First-principles data

formula; symmetry; system; method; distance from the Ir atom to its nearest neighbour, As (charge +2) [Å]; displacement of the Ir atom from the lattice site (charge +2) [Å]; distance from the Ir atom to its nearest neighbour, As (charge +1) [Å]; displacement of the Ir atom from the lattice site (charge +1) [Å]; distance from the Ir atom to its nearest neighbour, As (charge 0) [Å]; displacement of the Ir atom from the lattice site (charge 0) [Å]
ordered Ga0.875Al0.125As; F-43m, no. 216; iridium dopant on a gallium site (IrGa), alloy with ordered site occupancy, 4a crystallographic site with 4 adjacent arsenic atoms, 2.46 Å away on average; r2SCAN; 2.38; 0.05; 2.39; 0.01; 2.38; 0.14